crystal & symmetry & system & theory & result & experimental value \\
\hline
ZnTiPt6 & P4/mmm & - & PET-MAD-S 1.6 (machine-learned potential) & lowest q = 0 optical phonon frequency ν_opt (minus sign if imaginary) 74.82 1/cm & - \\
WPd₁₂ & Im3̄, No. 204 & - & GFN1-xTB (tight binding) & lowest q = 0 optical phonon frequency ν_opt (minus sign if imaginary) 74.59 1/cm & - \\
Sc₃InO & Pm3̄m, No. 221 & - & DFT (PBEsol) & lowest q = 0 optical phonon frequency ν_opt (minus sign if imaginary) 152.4 1/cm & - \\
In₂Si₂S₅O & Cm, No. 8 & - & DFT (PBEsol) & lowest q = 0 optical phonon frequency ν_opt (minus sign if imaginary) 42.65 1/cm & - \\
wurtzite LiBr & P6₃mc, No. 186 & under 4.5 GPa pressure & DFT (PBEsol) & lowest q = 0 optical phonon frequency ν_opt (minus sign if imaginary) 36.08 1/cm; average electronic part of the relative permittivity 3.071; directionally averaged long-wavelength refractive index 1.752; ne − no 0.020 & LiBr (Fm-3m) at ambient pressure: electronic permittivity = 3.16 (square of refractive index); LiBr (cubic, Fm-3m) at ambient pressure: refractive index = 1.784 (at 589 nm) \\
Cu2HgGeS3Se & Cm & - & PET-OMAD-S (machine-learned potential) & lowest q = 0 optical phonon frequency ν_opt (minus sign if imaginary) 36.93 1/cm & - \\
Co2CuAl4 & C2/m & - & PET-OMat-S (machine-learned potential) & lowest q = 0 optical phonon frequency ν_opt (minus sign if imaginary) 121.1 1/cm & - \\
Mg₄PbSiO₈ & P3m1, No. 156 & - & MACE-MPA-0+D3(BJ) (machine-learned potential) & lowest q = 0 optical phonon frequency ν_opt (minus sign if imaginary) 86.18 1/cm & - \\
TiMoAuAl₅ & Pmm2, No. 25 & - & HSE06 hybrid DFT & lowest q = 0 optical phonon frequency ν_opt (minus sign if imaginary) 85.20 1/cm & - \\
ZrPt5Co2 & I4/mmm & - & DFT (PBEsol) & lowest q = 0 optical phonon frequency ν_opt (minus sign if imaginary) 80.80 1/cm & - \\
Sc₄ZrZn₅ & P4/mmm, No. 123 & - & DFT (PBEsol) & lowest q = 0 optical phonon frequency ν_opt (minus sign if imaginary) 68.61 1/cm & - \\
Ga₅Al₃P₆As₂ & Cm, No. 8 & - & PET-OMat-S (machine-learned potential) & lowest q = 0 optical phonon frequency ν_opt (minus sign if imaginary) 64.52 1/cm & - \\
PbBeZnSe3 & P3m1 & - & PET-OMat-S (machine-learned potential) & lowest q = 0 optical phonon frequency ν_opt (minus sign if imaginary) 22.84 1/cm & - \\
ordered Mo₀.₅W₀.₅O₃ & P4mm, No. 99 & -1% (001) biaxial strain & r2SCAN meta-GGA & lowest q = 0 optical phonon frequency ν_opt (minus sign if imaginary) -191.5 1/cm & - \\
Ti₃Cu₂Al & P4/mmm, No. 123 & - & DFT (PBEsol) & lowest q = 0 optical phonon frequency ν_opt (minus sign if imaginary) 111.7 1/cm & - \\
InGaNSb & Pmmm & - & DFT (PBEsol) & lowest q = 0 optical phonon frequency ν_opt (minus sign if imaginary) -295.7 1/cm & - \\
Sr₂CdBi₂ & Cmc2₁, No. 36 & - & SevenNet-0 (machine-learned potential) & lowest q = 0 optical phonon frequency ν_opt (minus sign if imaginary) 32.03 1/cm & - \\
ordered PtGe₀.₅Si₀.₅ & P4/nmm, No. 129 & - & PET-OMat-S (machine-learned potential) & lowest q = 0 optical phonon frequency ν_opt (minus sign if imaginary) 52.55 1/cm & - \\
LaGaSn & P6/mmm, No. 191 & - & SevenNet-0 (machine-learned potential) & lowest q = 0 optical phonon frequency ν_opt (minus sign if imaginary) -76.43 1/cm & - \\
HgBe₂SeTe₂ & C222, No. 21 & - & DFT (PBEsol) & lowest q = 0 optical phonon frequency ν_opt (minus sign if imaginary) -28.38 1/cm & - \\
LuWO₄ & Cmmm, No. 65 & - & HSE06 hybrid DFT & lowest q = 0 optical phonon frequency ν_opt (minus sign if imaginary) 51.78 1/cm & - \\
Fe₆Co₃PdNi₂ & P4/mmm, No. 123 & - & DFT (PBEsol) & lowest q = 0 optical phonon frequency ν_opt (minus sign if imaginary) 59.48 1/cm & - \\
Zn₂SnGeO₆ & R3, No. 146 & - & SevenNet-l3i5 (machine-learned potential) & lowest q = 0 optical phonon frequency ν_opt (minus sign if imaginary) 108.0 1/cm & - \\
FePb₂SeTe₂ & C2/m, No. 12 & - & MACE-MPA-0 (machine-learned potential) & lowest q = 0 optical phonon frequency ν_opt (minus sign if imaginary) 28.10 1/cm & - \\
C6H6N2O2 & Pna21 & at 4 GPa & PET-OMat-S+D3(BJ) (machine-learned potential) & lowest q = 0 optical phonon frequency ν_opt (minus sign if imaginary) 42.55 1/cm & - \\
Ga₅InP₄Sb₂ & Pmm2, No. 25 & - & PET-OMat-S (machine-learned potential) & lowest q = 0 optical phonon frequency ν_opt (minus sign if imaginary) 50.39 1/cm & - \\
Ag₃SnTe₄ & Pmn2₁, No. 31 & - & SevenNet-l3i5 (machine-learned potential) & lowest q = 0 optical phonon frequency ν_opt (minus sign if imaginary) 19.99 1/cm & - \\
TiS & P63/mmc & - & DFT-LDA & lowest q = 0 optical phonon frequency ν_opt (minus sign if imaginary) 262.2 1/cm & - \\
GdBi₂O₄Cl & P4/mmm, No. 123 & -3% (001) biaxial strain & PBE0 & lowest q = 0 optical phonon frequency ν_opt (minus sign if imaginary) 61.88 1/cm & - \\
InAl11O17 & P63/mmc & +2% biaxial strain in the (10-10) plane, other dimensions held & DFT (PBEsol) & lowest q = 0 optical phonon frequency ν_opt (minus sign if imaginary) 31.75 1/cm; average electronic part of the relative permittivity 3.275; directionally averaged long-wavelength refractive index 1.810 & - \\
NbFe₂Al & P4/mmm, No. 123 & - & DFT (PBEsol) & lowest q = 0 optical phonon frequency ν_opt (minus sign if imaginary) 161.4 1/cm & - \\
Ru₂₁B₆Sn₂ & Fm3̄m, No. 225 & - & MACE-MPA-0 (machine-learned potential) & lowest q = 0 optical phonon frequency ν_opt (minus sign if imaginary) 65.71 1/cm & - \\